Dissolved Nb in Ni3Si (trinickel silicide) (Pm-3m) (element-rich limits at μi = μi(pure element) or where a vacancy formation energy reaches zero, other compounds neglected) was studied in DFT (r2SCAN) (remark: this method missed its lab check; this route is in doubt), where its equilibrium activation energy for diffusion by the Ni vacancy mechanism, relative to its most stable site (Ni-rich limit) equals 4.18 eV and its Si-rich equilibrium activation enthalpy of diffusion via V_Ni, with its most stable site as the zero of energy equals 1.70 eV. gaseous AlMe3(NMe3) (name: trimethyl(trimethylamine)aluminium) was studied in binary-encounter-Bethe (BEB) theory on G0W0 levels//ωB97X-D3(BJ) (remark: not checked against measurements), where its electron kinetic energy at the ionisation cross-section peak (E_peak) equals 70 eV. Within DFT (r2SCAN), an O atom (bonded to 2 In and 2 Zn at 1.91 to 2.25 Å) in amorphous In-Ga-Zn-O (In:Ga:Zn = 2:1:3) (quenched, defect-free, sample ID 3) (remark: such values missed their lab check; a learned potential made the glass) is found to have a C_Q (e²qQ/h) of ¹⁷O of -1.73 MHz and an asymmetry parameter of the nuclear quadrupole interaction of 0.49. Within PBEsol on r2SCAN geometries, an Sn atom inserted into amorphous Ru80P20 (optimized from starting points in the largest free-volume pockets, avg. over sites) (remark: the same calculation in r2SCAN missed its lab check; a learned potential made the glass; single hops understate the barrier to diffusion) is found to have a lowest barrier for a single hop of 1.89 eV.